Computed values

With HSE06 hybrid DFT, we obtain for a Sn_Si-Ge_Si pair in low quartz (silica) (charge -1, spin 1/2, about C1 symmetry, nucleus: O with 1 Ge at 1.71 Å and 1 Sn at 2.08 Å, 2.08 Å from the atom with the most spin) (remark: a lower, rearranged state exists; the sign means little, as η is near 1) a ¹⁷O quadrupolar coupling constant CQ of 5.84 MHz and an asymmetry parameter of the electric-field-gradient (EFG) tensor of 0.96.
With DD-PBE0 on HSE06 geometries, we obtain for Zr on Hf's site next to interstitial Cu in monoclinic HfO2 (P21/c) (charge +2, spin 1/2, about C1 symmetry, nucleus: O with 1 Cu at 1.91 Å, 2 Hf at 2.15 to 2.18 Å and 1 Zr at 2.23 Å, 1.91 Å from the atom with the most spin) (remark: the sign means little, as η is near 1) a ¹⁷O quadrupolar coupling constant CQ of -3.32 MHz.
Calculations on a N_O-Hf_Zr pair in monoclinic zirconium dioxide (P2_1/c, #14) (charge 0, spin 1/2, on the O site with 3 Zr at a mean 2.09 Å, about C1 symmetry, nucleus: O with 3 Zr at 2.05 to 2.15 Å, 2.83 Å from the atom with the most spin) with PBEsol on HSE06 geometries (remark: this charge is never the stable one; the sign means little, as η is near 1) yield a ¹⁷O quadrupolar coupling constant CQ of -0.18 MHz.
Calculations on a Fe_Ga-Cl_O pair in monoclinic gallium(III) oxide (charge +1, spin 5/2, on the O site with 3 Ga at a mean 1.91 Å and the Ga site with 6 O at a mean 2.00 Å, about C1 symmetry, nucleus: O with 3 Ga at 1.88 to 2.09 Å and 1 Fe at 2.06 Å, 2.06 Å from the atom with the most spin) with r2SCAN on HSE06 geometries yield a ¹⁷O quadrupolar coupling constant CQ of -2.64 MHz and a Voronoi atomic spin population ρ of 0.101 electrons.
Calculations on Mn on Hf's site in HfSiO4 (I41/amd) (charge 0, spin 3/2, about C2v symmetry, nucleus: O with 1 Si at 1.65 Å, 1 Mn at 1.92 Å and 1 Hf at 2.37 Å, 1.92 Å from the atom with the most spin, mean of 2 alike) with r2SCAN on HSE06 geometries yield a ¹⁷O quadrupolar coupling constant CQ of -5.08 MHz and a Voronoi atomic spin population ρ of 0.018 electrons.
Calculations on Tc on Al's site in α-Al2O3 (R-3c) (charge +3, spin 1/2, about C1 symmetry, nucleus: O with 1 Tc at 1.85 Å and 3 Al at 1.93 to 2.13 Å, 1.85 Å from the atom with the most spin) with DD-PBE0 on HSE06 geometries (remark: the sign means little, as η is near 1) yield a ¹⁷O quadrupolar coupling constant CQ of 3.51 MHz.
With PBEsol on HSE06 geometries, we obtain for an O_i-Si_Hf pair in ordered Hf0.5Zr0.5O2 (Pc, #7) (polar orthorhombic phase, Hf and Zr in alternate (001) planes, charge -1, spin 1/2, about C1 symmetry, nucleus: O with 1 Si at 1.75 Å, 1 O at 1.98 Å and 2 Zr at 2.14 to 2.29 Å, part of the defect and with the most spin) (remark: this charge is never the stable one; the sign means little, as η is near 1) a ¹⁷O quadrupolar coupling constant CQ of -4.69 MHz.
With r2SCAN on HSE06 geometries, we obtain for a V_O-Mg_Ti pair in rutile (titanium dioxide) (charge +1, spin 1/2, about C1 symmetry, nucleus: O with 2 Ti at 1.99 to 2.24 Å and 1 Mg at 2.00 Å, with the most spin) (remark: this charge is never the stable one) a ¹⁷O quadrupolar coupling constant CQ of -11.9 MHz and a Voronoi atomic spin population ρ of 0.775 electrons.
With HSE06 hybrid DFT, we obtain for an Y_Zr-Y_Zr pair in zircon (ZrSiO4) (charge -1, spin 1/2, about Cs symmetry, nucleus: O with 1 Si at 1.61 Å, 1 Y at 2.23 Å and 1 Zr at 2.23 Å, 2.97 Å from the atom with the most spin, mean of 2 alike) (remark: the sign means little, as η is near 1) a ¹⁷O quadrupolar coupling constant CQ of -2.49 MHz and an asymmetry parameter of the electric-field-gradient (EFG) tensor of 0.91.